First-principles data

Ca3PdAg2 [P4/mmm] / r²SCAN / states at the Fermi level 0.57 per eV per atom
Rb2LiCrI6 [C2/m] / r²SCAN+U+rVV10 / electron density of states mass 5.7 m_e / effective density of conduction states at 300 K 3.4e+20 per cm³ / distance to the next conduction band of its spin 0.00 eV / hole mass 1.1 m_e / hole density of states mass 1.3 m_e / effective density of valence states at 300 K 3.5e+19 per cm³